Calculated properties

AuBO2 (Cc) / mBJ / effective mass of electrons: 1.60 m_e
Pd7 Ti1 (#225) / WC / N(E) within ~0.2 eV of E_F: 1.120 states/eV per atom
Hf1 Mo2 Pt1 S8 (#12) / HSE06 hybrid DFT / computed VBM–CBM gap: 0.00 eV
Au1 In2 Pd1 (#164) / HSE06 hybrid DFT / N(E) within ~0.2 eV of E_F: 0.389 states/eV per atom / mean Fermi velocity ⟨v_F⟩: 9.708 10⁵ m/s
MoPdNi2Ge2 (P4mm), -1.5% uniaxial strain along [001] / GGA-PBEsol / computed VBM–CBM gap: 0.00 eV
Cs2 I4 Se1 (#139) / CHGNet 0.3.0+D3(BJ) (machine-learned potential) (remark: without LO-TO splitting) / ω_max(Γ): 125 cm^-1
Cu4 In1 Mg1 (#216) / DFT-LDA / atomic volume: 13.4 A^3/atom
Al1 Co2 Ga2 (#164) / DFT-LDA / enthalpy of formation: -0.38 eV atom⁻¹
Ga2 Pt1 V1 (#123) / r²SCAN-L / enthalpy of formation: -0.30 eV atom⁻¹
Ga2 Mn1 Ni3 (#164), biaxial ε_∥ = +0.75%, (0001) plane / r2SCAN meta-GGA / lowest optical-branch frequency at the BZ center (negative for an imaginary mode): 85.31 cm^-1
Pb1 Te3 (#123) / GGA-PBEsol (remark: without LO-TO splitting) / ω_max(Γ): 133 cm^-1
Li2TlSbO4 (I-42m) / DFT-LDA (remark: doubtful: it includes the strain energy of another functional's geometry) / enthalpy of formation: -1.68 eV atom⁻¹
La1 Lu1 O6 Y2 (#156), biaxial ε_∥ = -1.5%, (0001) plane / MACE-MPA-0 (machine-learned potential) / strain-induced change in total energy: 5.078 meV per atom / avg. in-plane stress (+ = tension): -3.921 GPa
BiSbOS2 (Ima2) / GGA-PBEsol / effective mass of electrons: 0.33 m_e
C1 Sc3 Zn1 (#221) / r2SCAN meta-GGA / atomic volume: 18.2 A^3/atom
Cd3 S3 Se1 Zn1 (#160) / Stillinger-Weber (force field) / atomic volume: 24.3 A^3/atom
Al2 Sr1 Te4 (#66) / r2SCAN meta-GGA (remark: doubtful) / m_h* (harmonic average over directions): 0.551 m_e
rock salt aluminum nitride, -3.6% biaxial strain in (001), no Poisson relaxation / AM05 / low-frequency dielectric constant: 15.1 [experiment: unstrained AlN (P63mc): static permittivity 8.8 (at 10 GHz)]
Au2 Ga2 La1 (#139) / GGA-PBEsol / elastic constant C33: 144.2 GPa / elastic constant C44: 34.55 GPa / Poisson's ratio from the Hill-averaged bulk and shear moduli: 0.366 / polycrystalline P-wave velocity: 3.585 km/s / transverse sound velocity v_t of the polycrystalline aggregate: 1.650 km/s / Debye temperature from elastic constants: 202.7 K
ZnCuO2 (P4/mmm) / rev-vdW-DF2 / N(E) within ~0.4 eV of E_F: 0.379 states/eV per atom / maximum phonon frequency at Γ (simulation cell): 451.9 cm^-1
C3 Hf1 Ti2 (#164), at 10 GPa / GGA-PBEsol / N(E) within ~0.4 eV of E_F: 0.131 states/eV per atom
rhombohedral lanthanum aluminate, biaxial ε_∥ = +1.6%, (10-10) plane / r2SCAN meta-GGA (remark: doubtful: a label or description may not fit the structure that was computed) / phonon thermal conductivity κ_ph in the plane normal to c at 300 K: 9.447 W m⁻¹ K⁻¹ / lattice thermal conductivity κ_L along c at 300 K: 9.351 W m⁻¹ K⁻¹ [experiment: unstrained LaAlO3 (R-3c): thermal conductivity 0.32 W/(cm K) (single crystal, substrate at superconducting YBCO bolometer operating temperature)]
Ba1 Eu1 Ge4 Ir2 Ru2 (#21) / r2SCAN meta-GGA / N(E) within ~0.4 eV of E_F: 0.812 states/eV per atom / spin polarization near the Fermi level: 55.22 % / Hill shear modulus: 62.95 GPa / E_VRH: 153.2 GPa / maximum phonon frequency at Γ (simulation cell): 270.1 cm^-1 / largest atomic spin magnetic moment: 6.832 Bohr magnetons
Al1 Bi1 Ga2 In3 P5 (#8) / r2SCAN meta-GGA / computed VBM–CBM gap: 0.20 eV